{"formula": "hexagonal Os4HgPb", "sg": "P-6m2, No. 187", "xc": "PBEsol", "net spin moment [μB/atom]": 0.26}